## TlHf2S4 [P21/m]
r2SCAN meta-GGA results
modulus of rigidity (G): 21 GPa
Young's modulus: 55 GPa

## monoclinic TcGa₃₁Sn₇Sb₁₆AsTe₈ [Cm, no. 8]
r2SCAN+rVV10 results
volume: 28.8 Å³/atom

## SnSi15 [F-43m]
r2SCAN meta-GGA results
volume: 21.0 Å³/atom

## tetragonal NaCo₈Al₆Sb₂ [P4/mmm, no. 123]
r2SCAN meta-GGA results
maximum atomic magnetic moment μ_max: 0.76 μB
Js: 0.00 T
magnitude of the spin polarization at the Fermi level: 0.00 %
energy of the lowest non-ferromagnetic order relative to the ferromagnetic state: -11 meV per magnetic atom

## Sr5Bi2Te2 [P21/c]
r2SCAN+rVV10 results
density ρ: 5.50 g cm⁻³
atomization energy per atom: 3.73 eV/atom

## Ga5O7(OH) [P63mc]
r2SCAN meta-GGA results
volume: 9.5 Å³/atom

## tetragonal Li₈Te₃S [I4/mmm, no. 139]
r2SCAN meta-GGA results
calculated bandgap: 2.93 eV

## (114)-oriented tetragonal Rh₂TiGe surface [I4/mmm, no. 139]
r2SCAN meta-GGA results
vacuum work function: 4.17 eV